At the DFT (r2SCAN) level, Ge on the P site (next to 2 Al and 2 B) in GaAl<sub>3</sub>B<sub>2</sub>P<sub>6</sub> (space group C2) (substitution level 1/18) shows a net spin magnetisation per cell of 1 μB and a maximum spin magnetic moment on a single atom of 0.148 μB.
At the r2SCAN+D3(BJ)-ATM level, Zn on the Si site in sillimanite (Al<sub>2</sub>SiO<sub>5</sub>) (space group Pnma) (substitution level 1/4) shows a net spin magnetisation per cell of 2 μB and a maximum spin magnetic moment on a single atom of 0.740 μB.
According to DFT-PBEsol, a neutral Al vacancy defect (site 1 of 2) in ordered In<sub>0.75</sub>Al<sub>0.25</sub>N (space group Pm) (32 atoms per supercell) (remark: doubtful: the moment doesn't fit the electron count, so bands are partly filled on this k-mesh) has a net spin magnetisation per cell of 2.878 μB and a maximum spin magnetic moment on a single atom of 0.561 μB.
At the DFT (r2SCAN) level, Co on the Ag site in Ag<sub>2</sub>CdSnS<sub>3</sub>Se (space group Cm) (substitution level 1/8) (remark: doubtful: the moment doesn't fit the electron count, so bands are partly filled on this k-mesh) shows a net spin magnetisation per cell of 2.167 μB and a maximum spin magnetic moment on a single atom of 1.988 μB.
According to DFT (r2SCAN), a neutral Sb vacancy defect in Ga<sub>6</sub>P<sub>5</sub>Sb (space group P3m1) (48 atoms per supercell) (remark: doubtful: the moment doesn't fit the electron count, so bands are partly filled on this k-mesh) has a net spin magnetisation per cell of 1.222 μB and a maximum spin magnetic moment on a single atom of 0.130 μB.
At the r2SCAN+D3(BJ)-ATM level, N on the O site in SrCa<sub>2</sub>TeO<sub>6</sub> (space group R-3) (substitution level 1/18) shows a net spin magnetisation per cell of 1 μB and a maximum spin magnetic moment on a single atom of 0.697 μB.
According to hybrid DFT (HSE06), Ba substituting for Fr in Fr2HCl (space group R-3m) (1 in 14) (remark: doubtful) has a net spin magnetisation per cell of 1 μB.
According to DFT (r2SCAN), Pb on the In site in RaIn<sub>2</sub>P<sub>2</sub> (space group P6<sub>3</sub>/mmc) (substitution level 1/12) (remark: doubtful) has a net spin magnetisation per cell of 0.337 μB and a maximum spin magnetic moment on a single atom of 0.047 μB.
At the r2SCAN+rVV10 level, Cd on the Sc site in orthorhombic perovskite scandium aluminate (substitution level 1/8) shows a net spin magnetisation per cell of 1 μB and a maximum spin magnetic moment on a single atom of 0.165 μB.
At the BEEF-vdW level, a neutral K vacancy defect in KMnF<sub>2</sub>Cl<sub>2</sub> (space group C2/m) (24 atoms per supercell) (remark: not the ground state) shows a net spin magnetisation per cell of 15 μB and a maximum spin magnetic moment on a single atom of 3.514 μB.
At the r2SCAN+rVV10 level, Sb on the Se site (site 2 of 2) in Se<sub>2</sub>S (space group P2<sub>1</sub>) (substitution level 1/24) shows a net spin magnetisation per cell of 1 μB and a maximum spin magnetic moment on a single atom of 0.288 μB.
According to hybrid DFT (HSE06), Si substituting for Te in ZnTe (space group F-43m) (1 in 16) (remark: doubtful) has a net spin magnetisation per cell of 0.250 μB and a maximum spin magnetic moment on a single atom of 0.036 μB.
According to DFT-PBEsol, Li substituting for Sn in Cd3SnSe4 (space group I-42m) (1 in 4) (remark: doubtful: the moment doesn't fit the electron count, so bands are partly filled on this k-mesh) has a net spin magnetisation per cell of 0.509 μB and a maximum spin magnetic moment on a single atom of 0.047 μB.
At the r2SCANh level, Tl substituting for Si in InSiTe3 (space group P-31m) (25% Tl) (remark: doubtful: a missing or small moment may come from starting with too little spin, or none) shows a net spin magnetisation per cell of 0.000 μB and a maximum spin magnetic moment on a single atom of 0.000 μB.
At the r2SCAN+D3(BJ) level, a neutral In vacancy defect in CuInHf<sub>2</sub>O<sub>6</sub> (space group R3) (40 atoms per supercell) (remark: doubtful) shows a net spin magnetisation per cell of 3 μB and a maximum spin magnetic moment on a single atom of 0.609 μB.
According to mBEEF, Mg substituting for Si in CuSiO3 (space group Pmma) (25% Mg) (remark: not the ground state) has a net spin magnetisation per cell of 2 μB and a maximum spin magnetic moment on a single atom of 0.402 μB.
At the r2SCAN+D3(BJ)-ATM level, Mo on the Ta site in calcium pyrotantalate (space group C2/m) (substitution level 1/6) shows a net spin magnetisation per cell of 1 μB.
At the N12-SX level, Y on the Ca site in perovskite rubidium calcium hydride (doped with 12.5% yttrium) (remark: doubtful) shows a net spin magnetisation per cell of 0.250 μB and a maximum spin magnetic moment on a single atom of 0.072 μB.
At the DFT-PBEsol level, a neutral Na-on-Cd antisite in Na2CdGeSe4 (space group I-4) (32-atom cell) shows a net spin magnetisation per cell of 0.956 μB and a maximum spin magnetic moment on a single atom of 0.059 μB.
According to r2SCAN+D3(BJ)-ATM, a neutral Sc vacancy defect in Sr<sub>3</sub>Sc<sub>2</sub>Cu<sub>2</sub>O<sub>5</sub>Se<sub>2</sub> (space group I4/mmm) (28 atoms per supercell) (remark: doubtful: the moment doesn't fit the electron count, so bands are partly filled on this k-mesh) has a net spin magnetisation per cell of 0.867 μB and a maximum spin magnetic moment on a single atom of 0.377 μB.
According to HISS, Ni substituting for Pd in a sheet of FePd2O6 (1 in 8) has a net spin magnetisation per cell of 8 μB and a maximum spin magnetic moment on a single atom of 2.012 μB.
At the hybrid DFT (HSE06) level, a neutral vanadium vacancy defect in Hf<sub>3</sub>Zr<sub>2</sub>VN<sub>6</sub> (space group P4mm) (48 atoms per supercell) (remark: not the ground state) shows a net spin magnetisation per cell of 5.611 μB and a maximum spin magnetic moment on a single atom of 2.018 μB.
According to DFT-PBEsol, W on the Zn site in ilmenite zinc metastannate (substitution level 1/8) (remark: doubtful: the moment doesn't fit the electron count, so bands are partly filled on this k-mesh) has a net spin magnetisation per cell of 1.482 μB and a maximum spin magnetic moment on a single atom of 0.649 μB.
At the PBEsol+SOC level, a neutral W vacancy defect (site 2 of 2) in Mn<sub>3</sub>WO<sub>6</sub> (space group R-3) (40 atoms per supercell) (remark: not the ground state) shows a net spin magnetisation per cell of 53.96 μB, a maximum spin magnetic moment on a single atom of 4.299 μB and a maximum absolute m<sub>orb</sub> over all atomic sites of 0.039 μB.